Computed values

Compound & Symmetry & Theory & Result \\
\hline
MgZrIrIn & F-43m & LAK & hole conductivity effective mass (directional harmonic mean) 0.545 m_0 \\
La2PtGa & P4/mmm & PET-OMat-S (machine-learned potential) & formation energy per atom -0.81 eV per atom \\